DFT results

Calculations on the reaction Ti(N(CH3)2)2Cl* → Ti(N(CH3)2)2* + Cl* on Si/Ti-terminated C54-TiSi2(131) (axes a < b < c) with harmonic transition-state theory on r²SCAN+rVV10//rev-vdW-DF2 (remark: the same calculation in rev-vdW-DF2 missed its lab check on barriers; the barrier may be too low, as DFT didn't follow the whole path) yield a log10 of the forward rate constant in s⁻¹ (200 °C) of 3.1, a log10 of the forward rate constant in s⁻¹ (300 °C) of 5.0, a log10 of the forward rate constant in s⁻¹ (400 °C) of 6.3 and a log10 of the backward rate constant in s⁻¹ (300 °C, per site at unit coverages) of 4.6. Calculations on the reaction MoH2Cp2* → MoHCp2* + H* on Mo/N-terminated β-Mo2N(001) with harmonic transition-state theory on rev-vdW-DF2 (remark: this method missed its lab check on barriers; an adsorbate's ring lies on the surface, and has nearly left its metal; it probably has a faster way to split) yield a log10 of the forward rate constant in s⁻¹ (200 °C) of 9.0, a log10 of the forward rate constant in s⁻¹ (300 °C) of 9.7, a log10 of the forward rate constant in s⁻¹ (400 °C) of 10.3 and a log10 of the backward rate constant in s⁻¹ (300 °C, per site at unit coverages) of 10.5. Calculations on the reaction SiH3CH3* → CH3* + SiH3* on Mo/Si-terminated tetragonal MoSi2(110) with harmonic transition-state theory on optB88-vdW//rev-vdW-DF2 (remark: the same calculation in rev-vdW-DF2 missed its lab check on barriers) yield a log10 of the forward rate constant in s⁻¹ (200 °C) of -0.2, a log10 of the forward rate constant in s⁻¹ (300 °C) of 1.9, a log10 of the forward rate constant in s⁻¹ (400 °C) of 3.4, a log10 of the backward rate constant in s⁻¹ (300 °C, per site at unit coverages) of 6.9 and a log10 of the reaction probability per collision from the gas (300 °C) of -3.4. Calculations on the reaction Sc(acac)3* → Sc(acac)2* + acac* on Al/Sc-terminated Al3Sc(111) precovered with 1.5 acac per nm² (2.03 nm² cell, acac: acetylacetonate) with harmonic transition-state theory on rev-vdW-DF2 (remark: this method missed its lab check on clean surfaces' barriers; the saddle has no imaginary mode on a rigid slab; DFT didn't follow the whole path; may be too fast, as any rise to the separated fragments isn't counted) yield a log10 of the forward rate constant in s⁻¹ (200 °C) of 2.5, a log10 of the forward rate constant in s⁻¹ (300 °C) of 4.4, a log10 of the forward rate constant in s⁻¹ (400 °C) of 5.6 and a log10 of the reaction probability per collision from the gas (300 °C, if the layer doesn't block it) of 0.0.